Simulation summary

| Compound | Symmetry | System | Theory | Result | experiment |
|---|---|---|---|---|---|
| Sr3Cr2O5F2 | I4/mmm, tetragonal | - | PBE+U | lattice constant a 3.975 Å; lattice constant c 20.83 Å | - |
| β-SnS | Cmcm, orthorhombic | - | rev-vdW-DF2 | lattice constant a 4.086 Å; lattice constant b 11.51 Å; lattice constant c 4.100 Å; density 5.192 g/cm³; mean distance to the nearest neighbour 2.604 Å | SnS (Pnma): density 5.08 g/cm³ (288 to 298 K) |
| AsMn2SbO6 | R3m, rhombohedral | +3% biaxial strain in the (0001) plane | GGA-PBE | lattice constant a 5.759 Å; lattice constant c 14.31 Å; density 4.878 g/cm³; mean distance to the nearest neighbour 1.948 Å; shortest distance from As to its first shell of neighbours 1.872 Å; longest distance from As to its first shell of neighbours 1.872 Å | - |
| TiNbMo2N4 | Cm, monoclinic | at 4.5 GPa | GGA-PBEsol | lattice constant a 10.25 Å; lattice constant b 2.934 Å; lattice constant c 5.346 Å; density 8.237 g/cm³; mean distance to the nearest neighbour 2.075 Å; shortest distance from N to its first shell of neighbours 2.000 Å | - |
| GeHf2O6 | C222, orthorhombic | at 0.5 GPa | GGA-PBEsol | lattice constant a 5.979 Å; lattice constant b 10.03 Å; lattice constant c 6.471 Å; density 4.500 g/cm³; mean distance to the nearest neighbour 1.823 Å; shortest distance from O to its first shell of neighbours 1.740 Å | - |
| CoZnO2 | P3m1 | - | GGA-PBEsol | lattice constant a 3.187 Å; lattice constant c 15.68 Å; density 5.646 g/cm³; mean distance to the nearest neighbour 1.948 Å; shortest distance from Co to its first shell of neighbours 1.926 Å; longest distance from Co to its first shell of neighbours 1.965 Å | - |
| Cs5KFe2O5 | Cm, monoclinic | - | PBE+U | lattice constant a 7.428 Å; lattice constant b 12.51 Å; lattice constant c 7.403 Å; β of the conventional cell 97.20 ° | - |
| W4S3Se5 | Cm, monoclinic | +1.5% uniaxial strain along [010] | PBE+D3(BJ) | lattice constant a 25.65 Å; lattice constant b 3.279 Å; lattice constant c 5.573 Å; density 8.889 g/cm³; mean distance to the nearest neighbour 2.458 Å; shortest distance from Se to its first shell of neighbours 2.523 Å | - |